Q: What does LAK on r2SCAN geometries give for an O atom (bonded to 2 Ga and 2 Zn; 2.44 Å from the defect) at interstitial H (charge -1; as H on metal; nearest metals Zn at 1.7 Å, Ga at 1.8 Å, Zn at 2.7 Å, Ga at 2.9 Å and Zn at 3.0 Å) in amorphous InGaZnO4 (remark: such values missed their lab check; a learned potential made the glass; usually not the lowest form at this charge; the sign means little, as η is near 1)?
A: The ¹⁷O QCC (C_Q) is -2.64 MHz.